RbTmMo2O8 (space group C2/c) by r²SCAN => volume 13.1 Å³ per atom
silver aluminum tin telluride (AgAlSnTe4) (space group #82) by r2SCAN+rVV10 shifted to the HSE06 gap => refractive index at long wavelengths 3.05, electronic permittivity 9.33, refractive index at 589 nm 4.09, birefringence at long wavelengths 0.018, birefringence at 589 nm 0.039, onset of direct absorption at 1 per μm 1.65 eV
iridium sulfide (IrS4) (space group #14) by r2SCAN+rVV10 => elastic constant (C46) -23.9 GPa
Er2 Ge1 I2 (space group #164) by r2SCAN+rVV10 => mean Bader charge (Er) 1.71 e, mean Bader charge (Ge) -2.03 e, mean Bader charge (I) -0.69 e
calcium gallium bromide (CaGa2Br8) (space group #12) by r2SCAN+rVV10 => mean Bader charge (Ca) 1.57 e, mean Bader charge (Ga) 1.40 e, mean Bader charge (Br) -0.55 e
thallium gold bromide (TlAuBr3) (space group #36) by r2SCAN+rVV10 (remark: elastically unstable) => elastic constant (C11) 81.3 GPa, elastic constant (C12) 9.6 GPa, elastic constant (C13) 14.8 GPa, elastic constant (C22) 24.6 GPa, elastic constant (C23) 22.0 GPa, elastic constant (C33) 26.7 GPa
H1 O6 Ti2 V1 (space group #14) by r2SCAN+U => magnetic moment 0.20 μB per atom
MnSb4Se7 (space group C2/m) by r2SCAN+rVV10 shifted to the HSE06 gap => refractive index at 589 nm (at 27° from c) 4.18, refractive index at 589 nm (along b) 4.92, refractive index at 589 nm (at 42° from a) 4.77
CoPt6Cu (space group P4/mmm) by r²SCAN => electrons per atom (filled shells, Co 3d) 7.5, band centre from the Fermi level (filled shells, Co 3d) -2.93 eV, electrons per atom (filled shells, Pt 5d) 9.0, band centre from the Fermi level (filled shells, Pt 5d) -3.56 eV, electrons per atom (filled shells, Cu 3d) 9.7, band centre from the Fermi level (filled shells, Cu 3d) -2.33 eV
Ca1 I1 P1 Sr1 (space group #160) by r2SCAN+rVV10 => formation energy -1.66 eV per atom
intermetallic Mg2Ti2Pt3 (space group #160) by r²SCAN => states at the Fermi level 0.029 per eV per atom
intermetallic YScAl6 (space group #187) by r²SCAN => shear modulus 48.0 GPa, Young's modulus 120 GPa, Poisson ratio 0.25, density 3.33 g/cm³, hydrostatic bulk modulus 78.1 GPa, universal anisotropy index 1.2